First-principles data

* 4H-polytype SiC(000-1) with a single H on each top C atom, after it has adsorbed 2.0 O per nm², 0.98 nm² supercell: r²SCAN+rVV10 (remark: a rebuilt layer, which a real surface needn't reach; from a provisional projection; on the hexagonally stacked one of this polytype's two terraces) mean oxygen–silicon ICOHP for newly added oxygen bonded to 1 carbon and 1 silicon -6.21 eV, mean ICOBI(O–Si) bond order, added O bonded to 1 C and 1 Si 0.55, ⟨ICOHP⟩_O–C for added O bonded to 1 C and 1 Si -11.60 eV, mean ICOBI(O–C) bond order, added O bonded to 1 C and 1 Si 0.98